DFT results

compound  case  method  remark  result
baddeleyite-type HfO$_2$  N interstitial complexed with the H interstitial, net spin 1 μB at charge +1 and 0 μB at charge 0, in a metastable form at charge 0  HISS  one charge is never the lowest (negative U); such values missed their lab check  photon energy of vertical emission on electron capture at charge +1, if radiative 2.26 eV; E$_{opt}$ (vertical), electron photoionization to the conduction band from charge 0 5.42 eV
amorphous TiO2 with 4.1 OH per nm²  reaction C3H9OSi* + H2O → C3H10OSi + OH* at a full inhibitor layer of (dimethylamino)trimethylsilane (bound by SiMe3(NMe2) + H* → SiC3H9* + C2H7N; 3.4 per nm²), 1.46 nm² cell, gas at 10 Pa  transition-state theory on ωB97M-V//r2SCAN+rVV10  r2SCAN+rVV10 missed its lab check on layers' densities and losses; one patch of a glass that a learned potential made  Arrhenius activation energy referenced to the adsorbed state at 250 °C 0.74 eV; decadic logarithm of the rate coefficient in s⁻¹ for reaction out of the adsorbed state at 250 °C 4.2; base-10 logarithm of the reverse rate coefficient in s⁻¹ at 250 °C 11.7; log10 of the reaction probability per impingement at T = 250 °C -7.8
gas-phase reaction TaCl4(OEt) → TaCl4 + OEt  -  PBE0-D3(BJ)  not checked against measurements  enthalpy of bond dissociation at 298 K 374.8 kJ/mol; reaction entropy ΔS$_r$ (298 K, 1 bar) 185 J/(mol K)
gaseous ZrMe4⁺  doublet, cation of: tetramethylzirconium  ωB97X-D3(BJ)  -  shortest central atom–ligand distance d(Zr–C) 2.152 Å; maximum centre-to-ligand Zr–C distance 2.551 Å; minimum bond angle θ(C–Zr–C) 107 degrees; maximum C–Zr–C valence angle 112 degrees
loss of F⁻ from Si(GeH$_3$)F$_3$ on gas-phase electron attachment to leave neutral Si(GeH$_3$)F$_2$  -  PBE0-D3(BJ)//ωB97X-D3(BJ)  not checked against measurements  thermochemical threshold E$_{th}$(0 K) 3.32 eV
the reaction Ti(CH3CH(CH3)O)4(g) + 2/3 Si3H8(g) → TiSi2(s) + 4 CH3C(CH3)O(g) + 14/3 H2(g)  -  r2SCAN+rVV10//rev-vdW-DF2  this method missed its lab check, putting depositions too far uphill  reaction energy (electronic) 5.69 eV; reaction free energy at 200 °C with each gas at 1 bar 0.27 eV; reaction free energy at 300 °C with each gas at 1 bar -0.69 eV; reaction free energy at 400 °C with each gas at 1 bar -1.65 eV
shorted MIM capacitor with a wurtzite Al$_{0.67}$Sc$_{0.33}$N(0001) dielectric and Al(111) electrodes  8 cation planes thick, ordered alloy with zigzag chains of the rarer cation, fcc Al strained to fit the film, abrupt single-domain model, with 1/3 H added for each outermost cation at its top interface, at the bottom electrode  r2SCAN+rVV10  this method missed its lab check; an electrode reconstructed; includes any change in the interface's bonding  switching-induced shift of the electron injection barrier (P away from minus toward the electrode) -0.35 eV; Φ$_n$(P away from electrode) − Φ$_n$(P toward electrode), scaled to a thick film -0.34 eV; λ$_{eff}$ -0.014 Å
the reaction Ir(CH2CHCH2)(CO)3* → Ir(CH2CHCH2)(CO)2* + CO* on Ir(111)  -  r2SCAN+rVV10//rev-vdW-DF2  the same calculation in rev-vdW-DF2 missed its lab check; a bond is so stretched that an adsorbate may be little more than its pieces; a ligand is bound by another atom than usual; it probably has a faster way to split  barrier height from the adsorbed reactant to the transition state 0.09 eV